DFT results

MgZr2N3Cl [P4/mmm] was studied in PBEsol, where its polycrystalline shear modulus in the Voigt-Reuss-Hill approximation equals 75.23 GPa, its modulus of elasticity (Hill average) equals 196.0 GPa, its C11 equals 373.6 GPa, its C12 equals 86.56 GPa, its C13 equals 54.84 GPa and its C33 equals 353.6 GPa.

Within SevenNet-0+D3(BJ) (machine-learned potential), Na2Nb4O11 (sodium niobium oxide) [C2/m] is found to have a polycrystalline shear modulus in the Voigt-Reuss-Hill approximation of 22.83 GPa, a modulus of elasticity (Hill average) of 60.10 GPa, a Poisson's ratio νH in the Hill approximation of 0.316, a polycrystalline longitudinal elastic wave velocity vl of 4.647 km s⁻¹, a polycrystalline transverse sound velocity of 2.409 km s⁻¹ and a Debye temperature from elastic wave velocities of 327.4 K.